## a free-standing (112) film of 8 cation layers cut from tetragonal (P42/nmc) Hf0.5Zr0.5O2, indexed on a 3.6 × 3.6 × 5.2 Å cell, Hf and Zr in alternate planes, at -1.5% biaxial strain, bare
r2SCAN+rVV10 results
remark: the same calculation in HSE06 missed its lab check; the k-mesh can miss a band edge
ionization energy (IE) from the bulk VBM to the mean vacuum level of the two faces: 7.31 eV

## a free-standing (100) film of 6 cation layers cut from polar orthorhombic (Pca21) ZrO2, polar axis c, 1×2 cell, bare, doped with 1 Mg for Zr and 1 O vacancy per 51 Å² cell, dopants in the middle layers
r2SCAN+rVV10 results
remark: not checked against measurements; the doped film is only metastable; the k-mesh can miss a band edge
ionisation energy I measured to the upper of the slab's two vacuum levels: 7.58 eV
IE (lower-E_vac face): 7.41 eV
electron affinity of the surface with the higher vacuum level: 3.74 eV
electron affinity relative to the lower of the film's two vacuum levels: 3.57 eV
computed band gap (counting any surface states): 3.8 eV